First-principles data

Crystal, Symmetry, System, Method, Remark, Calculated Kane energy at the minimum direct band gap [eV]
B₂EuF₂O₃, #157, "gap: HSE06, wavelength: 589, thickness: 500", DFT (r2SCAN), -, 0.00
Cr₂F₆K, #2, "gap: HSE06, wavelength: 589, thickness: 500", r2SCAN+U, -, 0.03
H₆N₂P₄S₄, #1, "gap: HSE06, wavelength: 589, thickness: 500", r2SCAN+D4, -, 0.01
KMgSb, #129, "gap: HSE06, wavelength: 589, thickness: 500", DFT (r2SCAN), -, 0.00
Rb₂Se₄Te, #12, "gap: G0W0, wavelength: 589, thickness: 500", r2SCAN+rVV10, -, 0.46
F₆HfMn, #31, "gap: HSE06, wavelength: 589, thickness: 500", r2SCAN+U, -, 0.01
LaNTeZn, #33, "gap: HSE06, wavelength: 589, thickness: 500", DFT (r2SCAN), -, 0.02
ordered In₀.₂Al₀.₈P, #160, "gap: HSE06, wavelength: 589, thickness: 500", DFT (r2SCAN), -, 0.12
rhombohedral perovskite AlBiO₃, -, "gap: HSE06, wavelength: 589, thickness: 500", r2SCAN+D4, -, 3.26
ordered Ga₀.₇₅Al₁.₂₅O₃, #146, "gap: HSE06, wavelength: 589, thickness: 500", DFT (r2SCAN), -, 8.12
Li2ZnSiS4, I-4, "gap: HSE06, wavelength: 1030, thickness: 500", r2SCAN+rVV10, -, 0.00
Li₆LuSb₃, #166, "gap: HSE06, wavelength: 589, thickness: 500", r2SCAN+rVV10, -, 0.46
MnMo2O4, R-3m, "gap: HSE06, wavelength: 589, thickness: 500", r2SCAN+U, -, 0.00
AsLa₃Rb₂S₄, #166, "gap: HSE06, wavelength: 589, thickness: 500", r2SCAN+rVV10, -, 1.59
TmAgTe2, P3m1, "gap: HSE06, wavelength: 589, thickness: 500", DFT-PBE, 4f levels left out, 6.03
Au₂Br₆ClRb, #9, "gap: HSE06, wavelength: 589, thickness: 500", r2SCAN+rVV10, -, 0.00